Calculated properties

When BaCuSbSe3 [Pbam] is calculated with r2SCAN+rVV10, the E$_{form}$ is -1.00 eV per atom.